Computed values

formula	space group	theory	calculated energy band gap [eV]
Zr2Ti4Co3C3	C2/c	r²SCAN	0.00
La2OSeCl2	Pmc21	HSE	2.85
Gd3CCl3	I4132	HSE	0.00
Y2Ag2GeSi	P-6m2	HSE	0.00